Computed values

| compound | symmetry | system | functional | remark | result |
|---|---|---|---|---|---|
| monoclinic O$_2$Zr | P2$_1$/c, #14 | Cl$_{O}$, lowest formation energy configuration for each q | HSE06 | not checked against measurements | Ω$_{rel}$ for q = +1 with E$_F$ at the valence-band maximum 4.3 Å3; defect relaxation volume in charge state +1 at E$_F$ = E$_{CBM}$ 3.8 Å3; dΔE_f/dε for (001) in-plane biaxial strain (positive in tension), q = +1, ε$_F$ = 0 at the VBM -206 meV/%; dE_f/dε (uniaxial stress ∥ [100], tensile ε > 0, q = +1, E$_F$ = E$_{VBM}$) 24 meV/% |
| indium gallium zinc oxide (InGaZnO$_4$) | P2/m, #10 | N$_{O}$-Sn$_{In}$ complex, ordered cation distribution, stable (not metastable) configuration for each charge state | DD-r²SCAN | not checked against measurements | relaxation volume in charge state 0 -0.2 Å3; slope of the defect formation energy versus biaxial strain in the (001) plane (tensile positive) for charge state 0 50 meV/%; slope of defect formation energy vs. axial tensile strain, uniaxial stress in the [100] direction, q = 0 17 meV/% |
| alpha-MoSi2 | I4/mmm | Y on Mo's site | RPBE | not checked against measurements | Ω$_{rel}$ 14.7 Å3; rate of change of formation energy with (001) in-plane biaxial tensile strain -232 meV/%; dE_f/dε (uniaxial stress ∥ [100], tensile ε > 0) -87 meV/% |
| alpha-quartz SiO2 | P3221 | interstitial Ga, in the lowest form on its migration path | PBEsol | a rival form or path lies close; not checked against measurements | Ω$_{rel}$ for q = +3 with E$_F$ at the valence-band maximum -7.0 Å3; defect relaxation volume in charge state +3 at E$_F$ = E$_{CBM}$ 30.6 Å3 |